Simulation summary

Si substituting for Ga (7-fold site) in Ca3Ni3Ga8 (P-1) (1 in 16) was studied in DFT-r2SCAN, where its a-axis length equals 4.297 angstrom, its b lattice parameter equals 7.962 angstrom, its lattice parameter c equals 8.135 angstrom, its d<sub>avg</sub> (doped site to nearest atom) equals 2.306 angstrom and its change in average atomic volume equals -0.475 %.
Within r2SCAN+SOC, a neutral Ti-on-Zr antisite in ZrTiN2 (I41/amd) (32-atom cell, from the pure elements) is found to have an E<sub>form</sub> of 0.0 eV.
Within DFT-r2SCAN, a film with its surfaces parallel to the (001) planes of hafnium vanadium oxide HfVO<sub>4</sub> (t<sub>film</sub> ≈ 10 Å, surface ∥ parent {110}_tet, S replacing the outermost O) (remark: doubtful) is found to have a workfunction of 6.9 eV.
Within DFT-PBEsol, the cesium iron gallium fluoride CsFeGaF<sub>6</sub> (P312) is found to have a maximum spin magnetic moment on a single atom of 3.529 μ_B.
As at the O position (site 1 of 5) in barium titanium tin oxide Ba<sub>2</sub>TiSnO<sub>6</sub> (Pmm2) (1 out of 24) was studied in LC-ωPBE, where its calculated max. energy gap near E<sub>F</sub> equals 6.344 eV, its calculated ε(lowest unoccupied) − ε(highest occupied) equals 6.344 eV, its total spin magnetic moment of the cell equals 1 μ_B and its maximum spin magnetic moment on a single atom equals 0.433 μ_B.
Within DFT-PBEsol, a neutral Se-site vacancy (next to 1 Sn and 2 Ti) in a sheet of zirconium titanium tin selenide ZrTi<sub>2</sub>Sn<sub>2</sub>Se<sub>10</sub> (30-atom simulation cell) (remark: doubtful) is found to have a workfunction of 5.2 eV.
the TbNi2P2(100) surface (#139) (3.8 Å thick film) was studied in DFT-HSE06 (remark: doubtful: it includes the strain energy of another functional's geometry), where its surface energy per unit area equals 1.6 J/m².
Within SOGGA11, Ge at the Ga position (site 1 of 3) in gallium aluminum nitride Ga<sub>5</sub>AlN<sub>6</sub> (Pmm2) (1 out of 20) is found to have a calculated max. energy gap near E<sub>F</sub> of 2.180 eV and a calculated ε(lowest unoccupied) − ε(highest occupied) of 0.000 eV.
Pt substituting for Ca (11-fold site) in Ca3SiO (Imma) (1 in 18) was studied in DFT-HSE06 (remark: doubtful: it includes the strain energy of another functional's geometry), where its substitution energy E<sub>sub</sub> equals 1.4 eV.
Ba2Cu2O3 (C2/m) was studied in DFT-PBEsol, where its Voigt–Reuss–Hill shear modulus equals 17.92 GPa, its modulus of elasticity (Hill average) equals 48.18 GPa, its Poisson's ratio (Hill) equals 0.344, its longitudinal acoustic velocity (polycrystalline average) equals 3.806 km s⁻¹ and its transverse elastic wave velocity in the polycrystal equals 1.855 km s⁻¹.
Ga at the Ge position (site 3 of 4) in Ge<sub>7</sub>Si<sub>3</sub> (I-4m2) (1 out of 21) was studied in DFT-r2SCAN, where its a-axis length equals 3.946 angstrom, its lattice parameter c equals 28.15 angstrom, its mean distance between the dopant and its 4 nearest neighbours equals 2.431 angstrom and its change in average atomic volume equals 0.071 %.
Within MACE-MPA-0 (machine-learned potential), the (101) surface of intermetallic TiNb<sub>2</sub>Ga<sub>4</sub> (I4/mmm) (8.4 Å thick film) is found to have a surface energy per unit area of 1.2 J/m².
C<sub>3</sub>NNb<sub>2</sub>Ti<sub>2</sub> (R-3m) was studied in HISS, where its DOS near E<sub>F</sub> (about ±0.2 eV) equals 0.264 states/eV per atom.
Within PBEsol+SOC, the (100) surface of copper ruthenium oxide Cu<sub>2</sub>Ru<sub>3</sub>O<sub>8</sub> (C2/m) (4.7 Å thick film) is found to have a net magnetization of 0.1 μB/atom.
Within rVV10, a neutral Te-site vacancy (next to 3 Ga) in Ga<sub>2</sub>InSe<sub>2</sub>Te (P1) (36-atom cell, μ<sub>i</sub> = μ<sub>i</sub>(pure element)) is found to have an E<sub>form</sub> of 1.9 eV.
The (001) surface of yttrium rhodium germanide YRh<sub>4</sub>Ge<sub>2</sub> (P4<sub>2</sub>/mnm) (9.6 Å thick film) was studied in optB88-vdW, where its calculated bandgap energy equals 0.0 eV.